When a Pd-on-B substitution (PdB) in low-pressure BMg<sub>3</sub>N<sub>3</sub> (1-in-8 replacement) is calculated with r²SCAN+rVV10, the ΔE<sub>sub</sub> is 5.9 eV. When a Mg-on-Ag substitution (MgAg) in AgCl<sub>6</sub>Na<sub>2</sub>Sb (space group R3) (1-in-4 replacement) is calculated with DFT-PBEsol (remark: doubtful), the ΔE<sub>sub</sub> is -1.8 eV. When a Te-on-Se substitution (TeSe) in a sheet of H<sub>2</sub>S<sub>2</sub>SeTh<sub>2</sub> (1-in-4 replacement) is calculated with DFT-PBEsol, the ΔE<sub>sub</sub> is 1.0 eV. When a Li-on-Fe substitution (LiFe) in Fe<sub>3</sub>Ge (space group Pm-3m) (1-in-24 replacement) is calculated with MACE-MPA-0 (machine-learned potential), the ΔE<sub>sub</sub> is -0.1 eV.